Computed values

With r²SCAN0, we obtain for monoclinic TiZrHf2O8 (No. 12) (-2.25% (001) biaxial strain) a theoretical smallest direct gap of 5.248 eV.
Calculations on hexagonal-diamond germanium (-2.4% (10-10) biaxial strain) with PBE0 yield a theoretical smallest direct gap of 0.609 eV.